Calculated properties

1. wurtzite GaN with Ge on 12.5% of the cation sites and compensating vacancies on 4.17% of the cation sites, stress-free, one quasi-random Ga40Ge6N48 cell: r2SCAN+rVV10 (remark: not checked against measurements) piezoelectrically stiffened longitudinal sound velocity along the c axis 7.94 km s⁻¹
2. a-Si3N4 with an areal density of 4.3 per nm² for NH2 and 4.3 per nm² for NH, reaction N-H* + Mo(NMe2)4 → N-Mo(NMe2)3* + HNMe2 (Mo(NMe2)4 = tetrakis(dimethylamido)molybdenum) at a full inhibitor layer of acetylacetone (enol) (bound by Hacac + NH2* → C5H7O2* + NH3; 3.4 per nm²), less one molecule per cell,, lateral cell area: 1.16 nm²: r2SCAN+rVV10 (remark: not checked against measurements; its edge-sharing tetrahedra may be unusually reactive; one patch of a glass that a learned potential made; the slab has a lower form) energy of the transition state with respect to the separated reactants 2.64 eV, activation energy E_a referenced to the adsorbed state 3.67 eV, TS energy on the inhibited surface relative to that on the uninhibited surface, each at its best site 2.76 eV, ΔE_rxn (separated reactants → separated products) 0.99 eV